Simulation summary

Calculations on SrMg2Si (P4/nmm, No. 129) with r2SCAN meta-GGA yield a formation energy of -0.3 eV/atom.
Calculations on VTe2 (P-6m2, No. 187) with r2SCAN+SOC yield a magnetic anisotropy constant of -2.27 MJ/m³ and a magnetic anisotropy energy of -1.1 meV per magnetic atom.
Calculations on YCu6Ga4 (P-6m2, No. 187) with r2SCAN meta-GGA yield a permittivity at 633 nm (ε1) of -9.9 and a permittivity at 633 nm (ε2) of 18.
With r2SCAN meta-GGA, we obtain for ScCrPt4Ga2 (P4/mmm, No. 123) a magnetic moment of 0.0 μB/atom.
Calculations on Hf6Zn5In (Immm) with r2SCAN meta-GGA yield a reflectance (450 nm) of 52 %, a reflectance (550 nm) of 51 %, a reflectance (633 nm) of 54 % and a reflectance (650 nm) of 54 %.
With r2SCAN+U, we obtain for La2MnO5 (P21/c, No. 14) a mean Bader charge (La) of 2.15 e, a mean Bader charge (Mn) of 1.98 e and a mean Bader charge (O) of -1.25 e.
Calculations on CdGaON (Pca21, No. 29) with r2SCAN meta-GGA yield a nearest neighbours (Ga–N) of 1.92 Å, a nearest neighbours (Ga–O) of 1.92 Å and a nearest neighbours (Cd–N) of 2.19 Å.
With r2SCAN meta-GGA, we obtain for TiNb2B4 (Immm, No. 71) a formation energy of -0.9 eV/atom.
Calculations on Na2CrTi2Se6 (P-1, No. 2) with r2SCAN meta-GGA yield an electrons per atom (filled shells, Cr 3d) of 4.7, a band centre from the valence band top (filled shells, Cr 3d) of -2.64 eV, an electrons per atom (filled shells, Ti 3d) of 2.6, a band centre from the valence band top (filled shells, Ti 3d) of -2.78 eV, an electrons per atom (filled shells, Se 4p) of 4.7 and a band centre from the valence band top (filled shells, Se 4p) of -3.13 eV.
With r2SCAN meta-GGA, we obtain for ordered Ba2.5Sr0.5Au2 (C2/m, No. 12) a bulk modulus of 19 GPa.
Calculations on Ti2MoNi9 (P4/mmm, No. 123) with r2SCAN meta-GGA yield a magnetisation of 0.18 T and a spin polarisation at Fermi level of 75 %.
Calculations on Y2ZnAl (Fm-3m, No. 225) with r2SCAN meta-GGA yield an elastic constant (C11) of 99.9 GPa, an elastic constant (C12) of 49.5 GPa and an elastic constant (C44) of 64.9 GPa.